Crystal  Space group  Method  Result  experiment
YbAlF5  C2/c  r2SCAN  density ρ 5.17 g/cm3; energy relative to competing phases 21 meV/atom; cohesive energy per atom 5.35 eV per atom  -
Sr2CdSbP  Cmc2_1  r²SCAN+rVV10  density ρ 4.88 g/cm3; energy relative to competing phases 3 meV/atom; cohesive energy per atom 3.37 eV per atom  -
Se2Cl2  P21/c  r²SCAN+D4  density ρ 3.19 g/cm3; energy relative to competing phases 34 meV/atom  -
LaAl  Cmcm  r²SCAN+rVV10  density ρ 5.25 g/cm3; energy relative to competing phases -21 meV/atom; cohesive energy per atom 4.45 eV per atom; DOS at EF 0.35 per eV per atom  density = 5.145 g/cm³ (X-ray density)
CaIrB  Cmce  PBE  density ρ 7.40 g/cm3; energy relative to competing phases 31 meV/atom; cohesive energy per atom 5.70 eV per atom; DOS at EF 0.32 per eV per atom  -
Th3In5  Cmcm  r2SCAN  density ρ 9.49 g/cm3; energy relative to competing phases -54 meV/atom; cohesive energy per atom 4.22 eV per atom; DOS at EF 0.48 per eV per atom  -
TlFeSe2  C2/m  r2SCAN  density ρ 6.38 g/cm3; cohesive energy per atom 3.44 eV per atom  -
Ga3BO6  Cm  r2SCAN  density ρ 4.50 g/cm3; energy relative to competing phases 47 meV/atom; cohesive energy per atom 5.34 eV per atom  -
ThNI  P4/nmm  optB86b-vdW  density ρ 7.98 g/cm3; energy relative to competing phases -338 meV/atom  -
YOBr  R-3m  r²SCAN+D4  density ρ 4.87 g/cm3  -
Cd3MnSe4  P3m1  r²SCAN+rVV10  density ρ 5.35 g/cm3; energy relative to competing phases 14 meV/atom; cohesive energy per atom 3.05 eV per atom  -
CsNaO  P4/nmm  r²SCAN+rVV10  density ρ 4.65 g/cm3; energy relative to competing phases -1 meV/atom; cohesive energy per atom 2.88 eV per atom  -
Sr2RhTaO6  I4/m  r2SCAN  density ρ 7.37 g/cm3; energy relative to competing phases -32 meV/atom; cohesive energy per atom 6.15 eV per atom  -
TlBH4  F-43m  r²SCAN+rVV10  density ρ 4.82 g/cm3; energy relative to competing phases 14 meV/atom; cohesive energy per atom 3.06 eV per atom  -
La3PbH  Pm-3m  r2SCAN  density ρ 7.71 g/cm3; cohesive energy per atom 3.94 eV per atom; DOS at EF 1.027 per eV per atom  -
Li2PtSb  F-43m  PBEsol  density ρ 8.88 g/cm3; DOS at EF 0.31 per eV per atom  -
RbHf2(PO4)3  R-3c  r2SCAN  density ρ 4.57 g/cm3; energy relative to competing phases -48 meV/atom; cohesive energy per atom 6.21 eV per atom  density = 4.59 g/cm³ (single crystal, directly measured density)
LiZn2Ga  Fm-3m  r2SCAN  density ρ 5.94 g/cm3; energy relative to competing phases 66 meV/atom; cohesive energy per atom 1.98 eV per atom; DOS at EF 0.19 per eV per atom  -
LaOs2B2  Fddd  r²SCAN+rVV10  density ρ 11.77 g/cm3; energy relative to competing phases -62 meV/atom; cohesive energy per atom 7.30 eV per atom; DOS at EF 0.31 per eV per atom  -
SnICl  P2_1/m  rev-vdW-DF2  density ρ 4.88 g/cm3; energy relative to competing phases 17 meV/atom  -
IrBiAs  P2_1/c  r2SCAN  density ρ 12.44 g/cm3; energy relative to competing phases -25 meV/atom; cohesive energy per atom 4.42 eV per atom  -
ThPtSi  I4_1md  r2SCAN  density ρ 11.80 g/cm3; energy relative to competing phases -59 meV/atom; cohesive energy per atom 6.69 eV per atom; DOS at EF 0.71 per eV per atom  -
BaSnN2  R-3m  r2SCAN  density ρ 7.41 g/cm3; cohesive energy per atom 3.92 eV per atom  -
Ir5Zn2GaB2  P4/mbm  r2SCAN  density ρ 15.52 g/cm3; energy relative to competing phases 21 meV/atom; cohesive energy per atom 5.70 eV per atom; DOS at EF 0.22 per eV per atom  -